DFT results

Task: estimate the mBJ result for ScAlN₂ (space group P3m1, no. 156).
Answer: computed direct band gap 3.897 eV

Task: estimate the AM05 result for SnPtS₄ (space group P3̄m1, no. 164).
Answer: computed direct band gap 1.284 eV

Task: estimate the PBE0 result for LiScS₂ (space group P6̄m2, no. 187).
Answer: computed direct band gap 2.632 eV

Task: estimate the LDA (VWN) result for SnGeO2 (space group P4/nmm) (-1.5% biaxial strain in the (001) plane).
Answer: computed direct band gap 1.984 eV

Q: What does r²SCAN give for a sheet of Pt4Tl2Bi3Br3?
A: The computed direct band gap is 1.525 eV.

Q: What does LDA (VWN) give for PbSnI₄ (space group C2/m, no. 12)?
A: The computed direct band gap is 1.804 eV.

Q: What does PBE0 give for rutile TiO2 (space group P42/mnm) (at 12 GPa)?
A: The computed direct band gap is 4.149 eV.
In experiments on TiO2 (rutile, P42/mnm) at ambient pressure, the smallest direct gap is 3.2 eV.

Task: estimate the GW (G0W0 from PBE) result for cinnabar-type HgTe (at 1 GPa).
Answer: computed direct band gap 1.093 eV
In the lab, HgTe (zincblende, F-43m) at ambient pressure shows a band gap of 0.0 eV (298 K, zero-gap, direct).

Q: What does PBE give for CsCaI3 (space group Pnma) (on the lattice of RbCaI3)?
A: The computed direct band gap is 3.431 eV.

Task: estimate the HSE06@PBE result for Si₅GeN₈ (space group Pm, no. 6) (+1.2% uniaxial strain along [010]).
Answer: computed direct band gap 5.659 eV

Task: estimate the HSE06@PBE result for a nanosheet of BiSbSe₃.
Answer: computed direct band gap 1.312 eV

Q: What does TPSS give for GeZrO₄ (space group P4̄m2, no. 115) (on the lattice of HfZrO4)?
A: The computed direct band gap is 0.300 eV.

Q: What does WC give for LaLuAl₂O₆ (space group Imm2, no. 44)?
A: The computed direct band gap is 4.378 eV.

Q: What does GW (G0W0 from PBE) give for B4 MgO (+2.25% biaxial strain in the (0001) plane, other dimensions held)?
A: The computed direct band gap is 5.173 eV.
In experiments on unstrained MgO (cubic, Fm-3m), the band gap is 7.5 eV.

Q: What does HSE06@PBE give for Pb2Zn2SSe3 (space group Pm)?
A: The computed direct band gap is 1.659 eV.

Q: What does HSE06@PBE give for MgCd₅Se₃Te₃ (space group P3m1, no. 156) (-1% uniaxial strain along [0001])?
A: The computed direct band gap is 1.085 eV.